According to PET-OMat-S (machine-learned potential), Ir5Pt3Ni2 (Cm) (Cm configuration, 48% heteroatomic pairs) has a total energy with respect to the Cm configuration with 52% unlike-atom pairs of -16.47 meV/atom.